Relaxed structures from a DFT study of interstitial H in a stack of amorphous Ta2O5 between TiN(001) electrodes with 5.2 more O per nm²

They can include metastable forms and reference structures, such as a clean host or a free molecule. Learned potentials proposed many of the starting structures, and made any amorphous part.

A periodic cell (HN65O112Ta40Ti65), relaxed in r2SCAN:
283
Lattice="10.79 0 0 0 10.79 0 -1.1909 1.031 29.9205" pbc="T T T"
Ti 9.658 1.355 0.041
Ti 10.456 7.918 0.02
Ti 7.139 2.919 0.095
Ti 0.601 3.791 0.095
Ti 6.366 7.156 0.09
Ti 1.341 10.442 0.112
N 2.62 4.216 0.221
N 8.414 7.521 0.247
N 7.571 0.88 0.306
N 0.974 1.732 0.293
N 5.071 2.537 0.271
N 9.236 3.35 0.305
N 6.774 5.017 0.291
N 0.108 5.89 0.257
N 4.236 6.738 0.256
N 1.801 8.388 0.289
N 5.951 9.226 0.279
N 10.075 10.025 0.302
N 3.424 0.1 0.387
Ti 5.513 0.486 0.392
N 5.515 0.491 2.335
N 9.667 1.314 2.33
N 7.162 2.969 2.313
Ti 9.233 3.401 2.349
N 0.533 3.807 2.291
Ti 2.621 4.207 2.304
N 4.678 4.642 2.322
Ti 6.768 5.055 2.324
N 8.832 5.459 2.321
Ti 0.11 5.881 2.319
N 2.191 6.29 2.322
Ti 4.244 6.705 2.289
N 6.346 7.119 2.291
Ti 8.434 7.524 2.332
N 10.492 7.946 2.303
Ti 1.795 8.359 2.333
N 3.855 8.789 2.328
N 8.005 9.608 2.32
Ti 10.074 10.015 2.346
N 1.35 10.437 2.313
Ti 7.635 0.898 2.391
Ti 0.954 1.732 2.357
N 3.02 2.149 2.373
Ti 5.056 2.602 2.373
Ti 5.934 9.165 2.372
Ti 3.394 10.869 2.393
Ti 5.518 0.479 4.429
Ti 0.509 3.809 4.449
N 2.551 4.15 4.367
N 0.119 5.878 4.441
N 4.322 6.784 4.368
Ti 6.357 7.123 4.434
N 1.775 8.359 4.443
N 7.59 0.899 4.491
Ti 9.657 1.319 4.469
N 0.939 1.724 4.458
Ti 3.02 2.142 4.519
N 5.1 2.572 4.484
Ti 7.18 2.987 4.47
N 9.244 3.388 4.469
Ti 4.671 4.655 4.486
N 6.747 5.046 4.478
Ti 8.825 5.458 4.457
Ti 2.201 6.28 4.488
N 8.412 7.537 4.458
Ti 10.472 7.935 4.47
Ti 3.863 8.788 4.477
N 5.936 9.196 4.465
Ti 8.004 9.611 4.462
N 10.075 10.029 4.463
Ti 1.361 10.44 4.451
N 3.436 10.857 4.484
H 3.465 5.459 5.512
Ti 1.76 8.385 6.545
N 5.527 0.481 6.597
Ti 7.608 0.893 6.601
N 9.656 1.322 6.632
Ti 0.912 1.699 6.559
N 3.032 2.146 6.64
Ti 5.16 2.573 6.612
Ti 9.216 3.402 6.601
N 0.532 3.808 6.58
Ti 2.643 4.246 6.552
Ti 6.764 5.061 6.647
N 8.819 5.469 6.598
Ti 0.072 5.875 6.558
Ti 4.295 6.657 6.563
N 6.339 7.111 6.593
Ti 8.386 7.52 6.6
N 10.47 7.961 6.601
N 3.854 8.764 6.588
Ti 5.949 9.201 6.581
N 8.003 9.612 6.619
Ti 10.059 10.046 6.57
N 1.354 10.443 6.594
Ti 3.446 10.851 6.569
N 7.186 2.976 6.654
N 4.768 4.578 6.731
N 2.115 6.332 6.666
N 0.971 1.714 8.612
Ti 3.015 2.127 8.641
N 9.268 3.42 8.633
N 2.606 4.2 8.578
N 0.086 5.882 8.623
N 4.268 6.685 8.65
N 1.75 8.364 8.586
N 5.919 9.19 8.595
N 3.437 10.866 8.634
N 7.606 0.901 8.711
N 5.128 2.526 8.695
N 8.391 7.533 8.651
Ti -0.277 7.973 8.735
Ti 3.829 8.731 8.725
N 10.069 10.057 8.666
Ti 0.533 3.833 8.784
N 6.763 5.075 8.752
Ti 2.176 6.287 8.757
Ti 7.232 2.992 8.942
Ti 1.347 10.441 8.933
Ti 5.521 0.471 8.982
Ti 9.71 1.315 8.981
Ti 4.644 4.581 9.006
Ti 8 9.619 8.968
Ti 8.847 5.539 9.14
Ti 6.287 7.141 9.056
O 3.641 8.823 10.538
O 0.627 3.738 10.57
O -0.302 7.984 10.581
O 7.541 3.138 10.744
O 2.171 6.13 10.658
O 7.769 9.515 10.749
O 1.609 10.45 10.694
O 5.256 11.008 10.717
O 10.029 1.488 10.793
O 4.28 4.265 10.774
O 6.165 7.462 10.805
O 8.997 5.826 10.909
O 3.208 1.714 11.185
Ta 3.443 10.454 11.418
Ta 0.21 2.571 12.026
Ta 9.851 7.227 12.107
Ta 6.684 8.795 12.201
Ta 3.932 3.09 12.309
Ta 2.187 5.688 12.406
O 5.751 2.754 12.491
Ta 7.546 3.462 12.605
O 9.568 3.474 12.728
O 1.964 3.692 12.673
O 4.764 9.515 12.684
O 8.159 7.763 12.847
O 0.366 6.036 12.866
O 2.896 7.27 13.031
O -0.095 8.746 12.995
O 0.798 1.123 13.136
O 6.954 5.126 13.207
O 2.557 10.036 13.187
O 7.076 10.372 13.231
O 4.066 4.978 13.31
O 5.627 7.565 13.621
O 3.81 2.025 14.031
O 7.756 2.241 14.036
Ta 0.634 10.153 13.961
Ta 3.774 8.591 14.131
O 9.53 10.753 14.136
Ta 5.567 5.776 14.46
Ta 7.861 11.263 14.714
O 1.709 8.515 14.931
O 5.614 3.966 15.335
O 4.184 6.887 15.441
O 4.244 9.764 15.553
O 6.007 1.041 15.729
Ta 4.563 2.43 15.661
O 7.026 6.313 15.783
O 9.718 7.924 15.779
O 7.232 9.664 15.774
O 0.532 10.479 15.865
O 3.084 3.52 16.18
O 0.978 5.813 16.216
O 8.879 1.054 16.51
Ta 0.824 7.646 16.456
Ta 7.968 8.049 16.491
O 0.569 2.703 16.603
Ta 0.085 1.035 17.138
Ta 5.374 10.298 17.064
O 5.736 8.379 17.227
O 4.16 1.33 17.338
Ta 1.759 4.294 17.294
O 2.524 8.005 17.324
O 7.619 3.307 17.469
O 5.301 5.433 17.509
Ta 4.134 7.001 17.534
Ta 7.103 5.118 17.716
O 8.392 6.54 17.855
O 2.887 5.573 18.017
O 8.518 8.982 17.999
O 6.729 11.147 18.225
O 1.55 11.256 18.209
Ta 8.067 1.645 18.315
O 0.104 7.79 18.255
O 4.106 10.074 18.623
O 2.484 2.96 18.749
O 9.864 1.206 18.78
O 0.441 4.396 18.753
Ta 3.114 1.087 19.138
O 4.543 7.516 19.266
Ta 9.336 7.771 19.379
O 7.005 5.113 19.532
O 7.975 2.411 20.066
O 7.384 7.952 20.159
O 4.653 1.308 20.34
Ta 1.183 3.615 20.297
Ta 3.638 8.833 20.322
O 9.195 6.274 20.459
O 2.531 10.416 20.648
O 1.864 1.827 20.749
O 9.633 9.063 20.794
O 2.381 4.81 20.955
O 2.714 7.484 21.148
O 7.062 10.635 21.126
O -0.471 3.432 21.226
Ta 7.208 6.287 21.18
O 5.33 5.979 21.39
O 4.826 9.251 21.632
Ta 8.493 3.08 21.797
Ta 8.061 9.232 21.842
Ta 5.62 0.886 21.968
O 7.918 4.773 22.227
Ta 3.562 5.91 22.167
O 6.674 2.314 22.331
Ta 2.052 11.521 22.438
O 7.439 7.593 22.633
O 3.968 1.443 22.916
O 3.977 4.333 23.142
O 0.396 11.045 23.069
O 1.805 5.939 23.225
O 9.138 2.152 23.309
O 1.791 2.432 23.325
O 8.769 10.106 23.325
O 4.196 7.277 23.395
O 2.835 9.966 23.439
O 5.817 10.415 23.528
Ta 4.441 9.125 23.764
Ta 3.328 2.955 24.352
Ta 9.68 11.478 24.398
Ta 1.382 5.899 24.972
O 0.454 7.623 25.009
O 5.151 3.048 25.28
O 2.436 4.252 25.351
O -0.26 5.045 25.451
O 0.281 1.361 25.565
O 4.618 8.751 25.61
O 3.005 1.461 25.674
O 8.341 1.223 25.76
O 7.859 4.262 25.866
O 9.561 9.988 25.861
O 5.492 5.926 25.971
O 2.655 6.876 26.022
O 1.324 9.831 26.314
Ta 6.077 4.178 26.365
O 9.207 7.208 26.414
Ta -0.075 8.566 26.526
Ta 9.154 5.421 26.726
Ta 4.339 7.2 26.731
Ta 1.669 11.671 26.821
Ta 8.794 11.193 27.413
O 1.886 2.518 28.041
O 0.79 7.614 28.041
O 5.844 3.736 28.135
O 3.694 5.858 28.125
O 7.634 6 28.066
O 7.08 10.707 28.108
O -0.072 11.46 28.137
O 8.549 2.19 28.197
O -0.637 4.829 28.183
O 5.045 8.149 28.196
O 9.365 9.25 28.154
O 2.723 10.543 28.188
Ti 1.851 3.063 29.716
Ti 7.617 6.391 29.775
Ti 1.001 7.402 29.802
Ti 2.689 9.928 29.826
Ti 3.488 5.659 29.851
Ti 6.787 10.663 29.909

A periodic cell (HN65O112Ta40Ti65), relaxed in r2SCAN:
283
Lattice="10.79 0 0 0 10.79 0 -1.1909 1.031 29.9205" pbc="T T T"
Ti 9.659 1.359 0.038
Ti 10.464 7.919 0.02
Ti 7.144 2.928 0.082
Ti 0.624 3.8 0.101
Ti 6.363 7.15 0.084
Ti 1.343 10.445 0.111
N 2.625 4.225 0.218
N 8.422 7.525 0.249
N 7.579 0.882 0.301
N 0.983 1.736 0.294
N 5.075 2.535 0.252
N 9.239 3.352 0.304
N 6.792 5.021 0.281
N 0.114 5.894 0.256
N 4.244 6.75 0.258
N 1.809 8.395 0.289
N 5.957 9.227 0.283
N 10.081 10.027 0.3
N 3.427 0.104 0.387
Ti 5.522 0.494 0.385
N 5.519 0.485 2.329
N 9.674 1.317 2.331
N 7.174 2.968 2.306
Ti 9.266 3.405 2.345
N 0.544 3.814 2.29
Ti 2.611 4.227 2.326
N 4.689 4.641 2.283
Ti 6.797 5.054 2.321
N 8.846 5.463 2.316
Ti 0.108 5.881 2.317
N 2.198 6.296 2.318
Ti 4.258 6.722 2.307
N 6.35 7.12 2.293
Ti 8.423 7.527 2.331
N 10.497 7.951 2.305
Ti 1.81 8.349 2.331
N 3.859 8.788 2.333
N 8.01 9.612 2.32
Ti 10.082 10.023 2.346
N 1.356 10.44 2.314
Ti 7.627 0.902 2.382
Ti 0.976 1.749 2.353
N 3.025 2.155 2.379
Ti 5.053 2.581 2.359
Ti 5.932 9.165 2.372
Ti 3.405 10.856 2.391
Ti 4.739 4.611 4.34
Ti 5.536 0.505 4.412
Ti 0.528 3.809 4.433
N 2.621 4.22 4.446
Ti 8.815 5.477 4.447
N 0.118 5.882 4.436
Ti 6.34 7.117 4.436
N 1.78 8.369 4.439
Ti 1.339 10.445 4.446
N 7.598 0.903 4.485
Ti 9.652 1.308 4.463
N 0.942 1.729 4.456
Ti 3.032 2.167 4.525
N 5.108 2.562 4.472
Ti 7.173 2.99 4.469
N 9.242 3.396 4.46
N 6.768 5.055 4.468
Ti 2.211 6.285 4.488
N 4.283 6.703 4.454
N 8.418 7.541 4.454
Ti 10.498 7.961 4.465
Ti 3.843 8.776 4.481
N 5.935 9.202 4.463
Ti 8.028 9.609 4.46
N 10.075 10.033 4.458
N 3.437 10.867 4.479
H 4.038 5.056 6.074
Ti 0.045 5.887 6.547
Ti 1.762 8.381 6.535
N 5.528 0.497 6.6
Ti 7.604 0.909 6.599
N 9.649 1.32 6.63
Ti 0.91 1.695 6.566
N 3.02 2.141 6.637
Ti 5.144 2.508 6.594
N 7.174 2.991 6.642
Ti 9.246 3.407 6.592
N 0.49 3.799 6.598
Ti 2.429 4.168 6.572
Ti 6.828 5.082 6.617
N 8.822 5.481 6.602
N 2.193 6.291 6.604
Ti 4.335 6.869 6.59
N 6.351 7.142 6.606
Ti 8.373 7.542 6.593
N 10.475 7.966 6.595
N 3.856 8.809 6.601
Ti 5.957 9.24 6.586
N 8.011 9.631 6.619
Ti 10.062 10.053 6.562
N 1.352 10.443 6.593
Ti 3.439 10.835 6.57
N 4.752 4.602 6.677
N 0.957 1.717 8.619
Ti 3.013 2.135 8.633
N 9.261 3.432 8.637
N 2.596 4.204 8.58
N 0.09 5.891 8.613
N 4.263 6.702 8.645
N 8.39 7.545 8.649
N 1.751 8.367 8.58
N 5.919 9.22 8.602
N 7.601 0.915 8.713
N 5.112 2.555 8.678
N 6.751 5.087 8.733
Ti 2.187 6.287 8.728
Ti -0.271 7.983 8.73
Ti 3.813 8.77 8.744
N 10.067 10.064 8.673
N 3.434 10.876 8.651
Ti 0.503 3.839 8.819
Ti 7.222 3.016 8.915
Ti 1.332 10.452 8.943
Ti 5.529 0.482 8.999
Ti 9.698 1.317 8.988
Ti 6.283 7.152 9.044
Ti 8.007 9.629 8.972
Ti 4.623 4.587 9.056
Ti 8.835 5.557 9.131
O 0.615 3.763 10.594
O 2.171 6.143 10.635
O -0.303 7.99 10.576
O 3.632 8.827 10.554
O 7.523 3.157 10.731
O 1.6 10.456 10.703
O 5.251 11.026 10.729
O 10.023 1.501 10.802
O 4.261 4.284 10.79
O 6.161 7.466 10.796
O 7.768 9.519 10.753
O 8.988 5.833 10.901
O 3.198 1.722 11.204
Ta 3.436 10.464 11.427
Ta 0.2 2.576 12.043
Ta 9.848 7.23 12.099
Ta 6.679 8.791 12.199
Ta 3.916 3.08 12.348
Ta 2.187 5.692 12.383
O 5.738 2.76 12.486
Ta 7.538 3.466 12.59
O 9.557 3.481 12.741
O 1.952 3.698 12.684
O 4.758 9.519 12.688
O 0.368 6.041 12.848
O 8.153 7.759 12.844
O 2.897 7.269 13.018
O -0.101 8.748 12.992
O 0.791 1.131 13.15
O 6.942 5.126 13.2
O 2.549 10.043 13.192
O 7.071 10.365 13.232
O 4.058 4.973 13.314
O 5.621 7.561 13.616
O 3.801 2.018 14.044
O 7.741 2.232 14.016
Ta 0.626 10.151 13.963
Ta 3.765 8.589 14.13
O 9.525 10.755 14.133
Ta 5.564 5.779 14.46
Ta 7.854 11.264 14.71
O 1.706 8.509 14.923
O 5.615 3.963 15.339
O 4.178 6.888 15.439
O 4.24 9.764 15.552
O 6.005 1.039 15.729
Ta 4.566 2.431 15.675
O 7.019 6.312 15.776
O 9.712 7.92 15.773
O 7.228 9.662 15.773
O 0.523 10.463 15.869
O 3.084 3.52 16.184
O 0.972 5.809 16.212
Ta 0.818 7.642 16.45
O 8.875 1.054 16.503
Ta 7.964 8.047 16.489
O 0.569 2.699 16.596
Ta 0.083 1.031 17.134
Ta 5.371 10.292 17.063
O 5.733 8.376 17.227
O 4.166 1.338 17.346
Ta 1.75 4.292 17.293
O 2.516 8.006 17.318
O 7.609 3.301 17.464
O 5.294 5.434 17.506
Ta 4.124 7 17.534
Ta 7.095 5.112 17.71
O 8.386 6.532 17.849
O 2.879 5.573 18.016
O 8.517 8.975 17.997
O 0.099 7.779 18.25
O 6.727 11.14 18.224
O 1.552 11.258 18.202
Ta 8.063 1.639 18.309
O 4.1 10.072 18.618
O 2.481 2.96 18.749
O 9.861 1.2 18.773
O 0.435 4.391 18.752
Ta 3.112 1.089 19.141
O 4.535 7.519 19.264
Ta 9.333 7.758 19.376
O 7.001 5.104 19.526
O 7.974 2.402 20.06
O 7.385 7.941 20.157
O 4.652 1.29 20.342
Ta 1.18 3.612 20.298
Ta 3.634 8.838 20.323
O 9.194 6.258 20.452
O 2.515 10.412 20.642
O 1.87 1.828 20.749
O 9.64 9.045 20.794
O 2.374 4.812 20.954
O 7.071 10.616 21.131
O -0.474 3.42 21.224
Ta 7.205 6.275 21.176
O 2.716 7.486 21.152
O 5.329 5.975 21.383
O 4.816 9.277 21.631
Ta 8.488 3.064 21.796
Ta 8.073 9.217 21.847
Ta 5.618 0.856 21.97
O 7.91 4.757 22.221
Ta 3.56 5.909 22.166
O 6.677 2.286 22.326
Ta 2.052 11.513 22.438
O 7.448 7.576 22.631
O 3.97 1.431 22.916
O 3.978 4.329 23.136
O 0.393 11.041 23.064
O 1.811 5.94 23.225
O 9.137 2.144 23.31
O 1.793 2.425 23.322
O 8.775 10.094 23.33
O 4.207 7.277 23.389
O 2.827 9.961 23.442
O 5.816 10.399 23.543
Ta 4.432 9.119 23.785
Ta 3.333 2.948 24.346
Ta 9.684 11.472 24.399
Ta 1.382 5.892 24.972
O 0.459 7.619 25.011
O 5.158 3.044 25.27
O 2.437 4.242 25.344
O -0.26 5.039 25.45
O 0.286 1.358 25.561
O 4.586 8.743 25.625
O 3.012 1.458 25.671
O 8.344 1.219 25.76
O 7.864 4.261 25.863
O 9.569 9.986 25.865
O 5.489 5.92 25.971
O 2.653 6.858 26.026
O 1.332 9.83 26.312
Ta 6.082 4.175 26.357
O 9.218 7.205 26.422
Ta -0.066 8.562 26.529
Ta 9.159 5.417 26.73
Ta 4.332 7.177 26.755
Ta 1.676 11.668 26.818
Ta 8.801 11.192 27.414
O 1.893 2.518 28.035
O 0.801 7.62 28.045
O 5.849 3.731 28.126
O 3.699 5.872 28.146
O 7.636 5.997 28.061
O 7.086 10.707 28.107
O -0.065 11.461 28.136
O 8.557 2.191 28.195
O -0.632 4.829 28.185
O 5.065 8.155 28.195
O 9.372 9.251 28.156
O 2.731 10.544 28.188
Ti 1.862 3.067 29.707
Ti 7.622 6.392 29.77
Ti 1.019 7.404 29.807
Ti 2.693 9.93 29.825
Ti 3.486 5.659 29.891
Ti 6.795 10.659 29.907

A periodic cell (HN65O112Ta40Ti65), relaxed in r2SCAN:
283
Lattice="10.79 0 0 0 10.79 0 -1.1909 1.031 29.9205" pbc="T T T"
Ti 9.655 1.363 0.034
Ti 10.45 7.91 0.019
Ti 7.136 2.92 0.091
Ti 0.615 3.809 0.094
Ti 6.358 7.15 0.092
Ti 1.346 10.437 0.095
N 2.622 4.226 0.217
N 8.413 7.518 0.243
N 7.574 0.883 0.307
N 0.979 1.737 0.294
N 5.072 2.536 0.266
N 9.234 3.349 0.309
N 6.778 5.018 0.289
N 0.105 5.888 0.251
N 4.237 6.74 0.259
N 1.805 8.4 0.289
N 5.949 9.225 0.282
N 10.076 10.026 0.297
N 3.42 0.1 0.392
Ti 5.514 0.488 0.393
N 5.515 0.49 2.336
N 9.671 1.315 2.347
Ti 0.967 1.75 2.342
N 7.167 2.968 2.313
Ti 9.245 3.41 2.348
N 0.541 3.816 2.29
Ti 2.625 4.227 2.321
N 4.682 4.643 2.303
Ti 6.763 5.051 2.324
N 8.831 5.455 2.322
Ti 0.113 5.884 2.316
N 2.191 6.298 2.305
Ti 4.249 6.705 2.307
N 6.338 7.115 2.293
Ti 8.418 7.515 2.332
N 10.49 7.943 2.295
Ti 1.8 8.352 2.33
N 3.853 8.786 2.336
N 7.998 9.604 2.314
Ti 10.074 10.011 2.33
N 1.35 10.445 2.324
Ti 7.631 0.896 2.388
N 3.029 2.161 2.373
Ti 5.064 2.606 2.371
Ti 5.917 9.156 2.374
Ti 3.397 10.869 2.396
Ti 5.522 0.485 4.429
N 0.999 1.812 4.394
Ti 0.533 3.835 4.449
N 2.617 4.23 4.432
N 0.111 5.88 4.436
N 4.266 6.707 4.447
Ti 6.346 7.115 4.435
N 1.772 8.374 4.441
N 10.021 9.946 4.387
N 7.602 0.904 4.492
Ti 9.673 1.309 4.491
Ti 3.041 2.16 4.515
N 5.104 2.57 4.48
Ti 7.165 2.984 4.472
N 9.247 3.388 4.47
Ti 4.685 4.642 4.457
N 6.758 5.05 4.476
Ti 8.83 5.467 4.457
Ti 2.186 6.29 4.473
N 8.405 7.531 4.452
Ti 10.474 7.924 4.463
Ti 3.859 8.781 4.483
N 5.929 9.19 4.47
Ti 7.994 9.602 4.456
Ti 1.342 10.447 4.47
N 3.427 10.855 4.485
H 0.096 0.484 5.509
Ti 2.625 4.24 6.548
Ti 0.075 5.871 6.544
Ti 1.778 8.376 6.545
N 5.525 0.489 6.598
Ti 7.599 0.902 6.616
Ti 0.894 1.69 6.557
N 3.027 2.14 6.636
Ti 5.153 2.579 6.594
Ti 9.212 3.409 6.615
N 0.526 3.803 6.584
N 4.695 4.629 6.614
Ti 6.758 5.072 6.631
N 8.817 5.475 6.595
N 2.191 6.29 6.598
Ti 4.311 6.682 6.562
N 6.341 7.121 6.603
Ti 8.377 7.52 6.592
N 10.478 7.965 6.591
N 3.861 8.767 6.595
Ti 5.942 9.199 6.586
N 8.006 9.623 6.61
Ti 10.074 10.073 6.563
Ti 3.451 10.842 6.581
N 9.588 1.375 6.732
N 7.173 2.991 6.654
N 1.429 10.397 6.672
N 0.975 1.724 8.606
Ti 3.02 2.132 8.632
N 9.259 3.45 8.646
N 2.615 4.205 8.58
N 0.097 5.885 8.611
N 8.39 7.536 8.645
N 1.76 8.341 8.585
N 5.92 9.195 8.598
N 3.45 10.869 8.646
N 7.59 0.907 8.721
N 5.113 2.552 8.686
N 6.747 5.079 8.739
N 4.265 6.678 8.652
Ti -0.272 7.97 8.725
Ti 3.83 8.729 8.733
N 10.065 10.052 8.661
Ti 0.533 3.833 8.786
Ti 2.186 6.282 8.753
Ti 7.214 3.014 8.937
Ti 1.347 10.442 8.921
Ti 5.524 0.472 8.99
Ti 9.687 1.32 8.959
Ti 4.62 4.584 9.042
Ti 8.006 9.616 8.971
Ti 8.852 5.539 9.132
Ti 6.291 7.14 9.05
O 3.643 8.818 10.542
O 0.637 3.743 10.572
O 2.168 6.137 10.646
O -0.302 7.987 10.571
O 7.524 3.148 10.741
O 1.614 10.45 10.689
O 5.259 11.012 10.723
O 10.027 1.495 10.786
O 4.271 4.28 10.792
O 6.169 7.459 10.8
O 7.773 9.511 10.751
O 9 5.828 10.899
O 3.212 1.715 11.198
Ta 3.442 10.454 11.416
Ta 0.2 2.567 12.016
Ta 9.854 7.23 12.099
Ta 6.683 8.79 12.2
Ta 3.924 3.08 12.335
Ta 2.188 5.686 12.396
O 5.745 2.756 12.495
Ta 7.543 3.464 12.602
O 9.561 3.477 12.721
O 1.965 3.697 12.679
O 4.764 9.51 12.683
O 8.161 7.759 12.843
O 0.37 6.038 12.854
O 2.901 7.264 13.028
O -0.093 8.747 12.988
O 0.797 1.126 13.132
O 6.953 5.126 13.209
O 2.557 10.038 13.185
O 7.075 10.366 13.23
O 4.069 4.976 13.321
O 5.63 7.561 13.621
O 3.805 2.022 14.043
O 7.754 2.237 14.029
Ta 0.633 10.156 13.956
Ta 3.771 8.59 14.131
O 9.529 10.752 14.131
Ta 5.564 5.775 14.461
Ta 7.86 11.261 14.711
O 1.711 8.515 14.926
O 5.622 3.963 15.343
O 4.184 6.889 15.442
O 4.246 9.764 15.552
O 6.008 1.039 15.728
Ta 4.569 2.432 15.672
O 7.028 6.312 15.786
O 9.72 7.925 15.776
O 7.234 9.662 15.773
O 0.536 10.482 15.859
O 3.089 3.524 16.186
O 0.98 5.812 16.213
O 8.881 1.054 16.505
Ta 0.826 7.646 16.452
Ta 7.971 8.047 16.489
O 0.572 2.706 16.599
Ta 0.088 1.037 17.133
Ta 5.376 10.295 17.064
O 5.737 8.379 17.229
O 4.166 1.335 17.344
Ta 1.758 4.296 17.296
O 2.524 8.007 17.322
O 7.619 3.306 17.467
O 5.299 5.434 17.508
Ta 4.133 7.001 17.536
Ta 7.102 5.118 17.709
O 8.395 6.538 17.853
O 2.885 5.576 18.021
O 8.521 8.98 17.998
O 6.732 11.145 18.224
O 1.553 11.258 18.204
Ta 8.069 1.644 18.311
O 0.106 7.787 18.252
O 4.105 10.075 18.622
O 9.867 1.207 18.775
O 2.484 2.961 18.75
O 0.44 4.397 18.753
Ta 3.113 1.089 19.14
O 4.543 7.519 19.267
Ta 9.339 7.767 19.377
O 7.005 5.115 19.527
O 7.977 2.408 20.064
O 7.387 7.949 20.157
O 4.654 1.301 20.342
Ta 1.183 3.616 20.298
Ta 3.639 8.837 20.322
O 9.198 6.269 20.457
O 2.525 10.415 20.646
O 1.867 1.829 20.75
O 9.639 9.057 20.793
O 2.38 4.812 20.957
O 2.717 7.486 21.15
O 7.068 10.628 21.13
O -0.47 3.428 21.226
Ta 7.209 6.283 21.175
O 5.332 5.979 21.387
O 4.824 9.264 21.633
Ta 8.492 3.074 21.797
Ta 8.069 9.226 21.844
Ta 5.621 0.875 21.97
O 7.916 4.767 22.223
Ta 3.563 5.913 22.166
O 6.676 2.304 22.329
Ta 2.053 11.52 22.439
O 7.445 7.587 22.631
O 3.969 1.44 22.917
O 3.979 4.334 23.14
O 0.396 11.046 23.071
O 1.81 5.943 23.226
O 9.138 2.15 23.311
O 1.792 2.431 23.324
O 8.774 10.102 23.327
O 4.203 7.279 23.393
O 2.833 9.966 23.441
O 5.817 10.411 23.536
Ta 4.439 9.125 23.773
Ta 3.332 2.956 24.347
Ta 9.682 11.476 24.399
Ta 1.383 5.898 24.973
O 0.455 7.622 25.012
O 5.154 3.051 25.278
O 2.436 4.249 25.349
O -0.26 5.044 25.449
O 0.281 1.364 25.566
O 4.605 8.749 25.617
O 3.011 1.46 25.671
O 8.336 1.219 25.761
O 7.86 4.261 25.864
O 9.564 9.988 25.865
O 5.492 5.927 25.972
O 2.654 6.871 26.025
O 1.326 9.835 26.315
Ta 6.079 4.18 26.365
O 9.211 7.207 26.421
Ta -0.07 8.565 26.531
Ta 9.156 5.419 26.726
Ta 4.336 7.193 26.742
Ta 1.675 11.674 26.817
Ta 8.788 11.188 27.412
O 1.887 2.517 28.044
O 0.794 7.623 28.047
O 5.845 3.732 28.133
O 3.698 5.861 28.132
O 7.63 5.992 28.062
O 7.075 10.708 28.108
O -0.073 11.462 28.136
O 8.552 2.191 28.196
O -0.636 4.826 28.182
O 5.048 8.153 28.198
O 9.364 9.251 28.154
O 2.724 10.549 28.19
Ti 1.855 3.067 29.718
Ti 7.612 6.389 29.771
Ti 1.013 7.405 29.812
Ti 2.691 9.93 29.827
Ti 3.481 5.662 29.865
Ti 6.781 10.658 29.911
